| formula | space group | case | functional | remark | E_f [eV] |
|---|---|---|---|---|---|
| CaMg₄Sn₃ | P4/mmm, no. 123 | neutral Mg vacancy, 32-atom cell, from the pure elements | BEEF-vdW | doubtful: it includes the strain energy of another functional's geometry | 0.34 |
| TiMo2Al2 | P4/mbm | neutral B interstitial, 30-atom cell, from the pure elements | DFT (LDA) | doubtful: it includes the strain energy of another functional's geometry | -0.19 |
| TaIrAl | P-62m, no. 189 | neutral Ir-on-Al antisite defect, 27-atom cell, from the pure elements | DFT (PBEsol) | - | -0.19 |
| Pt₃Pd₅ | R-3m, no. 166 | neutral Pd vacancy (site 1 of 3), 32-atom cell, Pt-rich | SevenNet-0 (machine-learned potential) | - | 1.05 |
| Zr6RuIn | R-3 | neutral Ru vacancy, 32-atom cell, from the pure elements | PET-OMat-S (machine-learned potential) | - | 2.54 |
| Ge5Si7 | P-4m2 | neutral Ge-on-Si antisite (site 2 of 4), 48-atom cell, Ge-rich | DFT (PBEsol) | - | 0.02 |
| Zr₃TaSe₇Te | Cm, no. 8 | neutral native Te interstitial, 36-atom cell, from the pure elements | rev-vdW-DF2 | doubtful: it includes the strain energy of another functional's geometry | 2.90 |
| Li₂MgGeTe₄ | I-4, no. 82 | neutral Li vacancy (site 2 of 2), 32-atom cell, from the pure elements | AM05 | doubtful: it includes the strain energy of another functional's geometry | 2.43 |
| Au8Cu3 | C2/m | neutral H interstitial, 33-atom cell, Cu-rich | SevenNet-0 (machine-learned potential) | - | 0.29 |
| Ca2LaAl9 | C2/m | neutral Ca vacancy, 36-atom cell, from the pure elements | optB88-vdW | doubtful: it includes the strain energy of another functional's geometry | 1.97 |
| BaLa₂Pt | R-3m, no. 166 | neutral H interstitial, 28-atom cell, from the pure elements | hybrid DFT (HSE06) | doubtful: it includes the strain energy of another functional's geometry | -0.91 |
| CaLaPt₂Ni₆B₂ | P6/mmm, no. 191 | neutral B-on-Pt antisite defect, 36-atom cell, from the pure elements | SevenNet-l3i5 (machine-learned potential) | - | 1.66 |